DFT results

| Compound | Symmetry | System | Method | Remark | Work function [eV] |
|---|---|---|---|---|---|
| MnCoS2 | P-4m2 | sheet, 1 layer | r²SCAN+rVV10 | - | 5.01 |
| (110)-oriented MnAu2Zn surface | Fm-3m | 4.4 Å film | HSE06 | - | 4.33 |
| Ru2Co2NiAl5 | - | (11-20) slab, about 8 Å thick (on the ordered crystal's own axes), with Ga for the outermost Al | HISS | - | 4.79 |
| (110)-oriented NaCl-type SnAs surface | - | 8.1 Å film | LDA | - | 4.92 |
| (10-10)-oriented RhCoPt2 surface | R-3m | 7.8 Å film | LDA | - | 5.29 |
| (001)-oriented RuAl8 surface | I4/mmm | 7.8 Å film | r²SCAN+SOC | - | 4.46 |
| (11-20)-oriented Ti6GaC surface | R-3 | 3.9 Å film | HSE06 | - | 3.46 |
| Sr2IrO3 | - | (100) slab, about 7 Å thick (on the ordered crystal's own axes), with Cu for the outermost Ir | HSE06 | doubtful | 2.33 |
| (11-20)-oriented ordered YTe0.5Se0.5 surface | P6_3/mmc | 10.2 Å film | LDA | - | 3.21 |
| (001)-oriented TiTa5W6 surface | Immm | 13.6 Å film | r²SCAN+SOC | - | 4.90 |
| (010)-oriented MnFe6Al5 surface | Cmmm | 18.0 Å film | BLYP | - | 4.05 |
| Ag3Sn | P63/mmc | (0001) surface, 9.5 Å film | r2SCAN | doubtful | 4.35 |
| (110)-oriented RuPt5 surface | P4/mmm | 7.7 Å film | HSE06 | - | 5.60 |
| (100)-oriented Nb2In5 surface | P4/mbm | 10.0 Å film | rev-vdW-DF2 | - | 4.40 |
| RhZn | - | (110) slab, about 10 Å thick, with Ni for the outermost Rh | HSE06 | doubtful | 4.28 |
| RuI3 | R-3 | 2D sheet, 1 layer | r²SCAN+rVV10 | - | 5.51 |
| PtNiGe2 | P21/m | (010) surface, 5.4 Å film | PBEsol | - | 4.73 |
| (0001)-oriented TaIr3 surface | R-3m | 17.8 Å film | rev-vdW-DF2 | - | 5.57 |
| Rh4Pd | - | (001) slab, about 14 Å thick ({110} on the underlying cubic axes), with Pt for the outermost Rh | optB88-vdW | - | 5.42 |
| (101)-oriented La2SbO2 surface | I4/mmm | 3.8 Å film | r2SCAN | doubtful: the cells may differ in a second way, such as a distortion that only some of them made, so their differences needn't come from the stated change | 3.34 |
| Zr6C2N | - | (101) slab, about 10 Å thick ({301} on the underlying tetragonal axes) | WC | - | 3.22 |
| (100)-oriented CeOsSi3 surface | I4mm | 6.2 Å film | mBEEF | - | 4.35 |
| (010)-oriented BaAs3 surface | P2_1/c | 11.7 Å film | PBEsol | - | 3.91 |
| (11-20)-oriented Zr3C surface | R-3m | 6.5 Å film | r2SCAN | - | 3.07 |
| Mn2AlSi | - | (100) slab, about 8 Å thick (on the ordered crystal's own axes), with In for the outermost Al | HSE06 | doubtful | 4.14 |
| HfRh6Al5 | Cmmm | (010) surface, 18.9 Å film | HSE06 | - | 4.97 |
| (100)-oriented FePd3 surface | I4/mmm | 3.8 Å film | PBEsol | - | 4.87 |
| (11-20)-oriented IrCo2Pt surface | R-3m | 7.9 Å film | r2SCAN | - | 4.66 |
| Ca4ZrPd5 | P4/mmm | (101) surface, 10.1 Å film | r2SCAN | - | 3.42 |
| (010)-oriented Nb5Mo surface | Cmmm | 6.8 Å film | LDA | - | 4.37 |
| (100)-oriented LaPtGa2Al surface | Imm2 | 4.3 Å film | BEEF-vdW | - | 4.12 |
| MgCoAs | Pnma | (010) surface, 5.9 Å film | r2SCAN | - | 4.25 |